Calculated properties

Crystal, Space group, Case, Functional, Remark, Result
diamond cubic silicon, -, "Zn substitutional neighboring a H interstitial defect, charge 0, C1 but nearly Cs symmetry, local vibrational mode: the 2nd highest of 2, a bend or wag of H across its bonds to Si and Zn", DFT (r2SCAN), "a nearby empty level may soften the modes too much; less sure, as it changed much in a smaller cell", vibrational frequency in the harmonic approximation 554 cm-1; ω_harm (²⁸Si → ³⁰Si at one Si 1.49 Å from defect H) 550 cm-1
hydroxylated (101) face of α-cristobalite SiO2 with 4.9 OH nm⁻² present as single silanols, -, "band of the rock of CH3 bonded to N (the 3rd highest in wavenumber of 4 such; one mode per cell) at the reacting site after the step O-H* + SiMe2(NMe2)2 → O-SiMe2(NMe2)* + HNMe2, lateral cell size 1.6 nm²", DFT (PBEsol), such values missed their lab check in r2SCAN+rVV10; the product may have lower forms, vibrational frequency in the harmonic approximation 1064 cm-1
β-Si3N4, P63/m, "Hf on Si's site next to P on Si's site, charge -1, C1 but nearly Cs symmetry, local vibrational mode: the only one, mostly of atoms other than the defect's P, in a phonon gap", RPBE at r2SCAN's lattice, "its lab check passed, but had no case like this; the structure may be metastable in r2SCAN", vibrational frequency in the harmonic approximation 774 cm-1
4H-SiC, P63mc, "Ga on Si's site next to interstitial H, 4H polytype, charge 0, C1 symmetry, local vibrational mode: the 2nd highest of 3, a bend or wag of H across its bond to C", PBEsol at r2SCAN's lattice, -, vibrational frequency in the harmonic approximation 1333 cm-1
α-Al2O3, R-3c, "C on O's site next to interstitial H, charge +3, C1 symmetry, local vibrational mode: the 2nd highest of 4, a bend or wag of H across its bond to C", PBEsol at r2SCAN's lattice, -, vibrational frequency in the harmonic approximation 1600 cm-1
monoclinic HfO2, P21/c, "interstitial C, charge +4, C1 symmetry, local vibrational mode: the 2nd highest of 4", RPBE at r2SCAN's lattice, "its lab check passed, but had no case like this; the structure may be metastable in r2SCAN", vibrational frequency in the harmonic approximation 1001 cm-1
wurtzite gallium nitride, -, "Cd atom occupying a Ga lattice site neighboring a H interstitial defect, charge 0, Cs symmetry, local vibrational mode: the highest of 4, mainly a stretch of N-H", HSE06 at r2SCAN's lattice, -, vibrational frequency in the harmonic approximation 3348 cm-1
H-passivated Ge(100)-2×1 surface made up of H–Ge–Ge–H dimers, -, "band of the umbrella of CH3 bonded to N (6 modes per cell) at the reacting site after the step Ge-H* + Hf(NMe2)4 → Ge-Hf(NMe2)3* + HNMe2, lateral cell size 1.3 nm²", r2SCAN+rVV10, the product may have lower forms, intensity-weighted band center in the harmonic approximation 1445 cm-1; harmonic wavenumber after deuteration (H → D) 1095 cm-1